Computed values

crystal; space group; method; density of states N(E) averaged over approximately EF ± 0.4 eV [states/eV per atom]
Sr5Ga5Bi; No. 187; DFT-r2SCAN; 0.274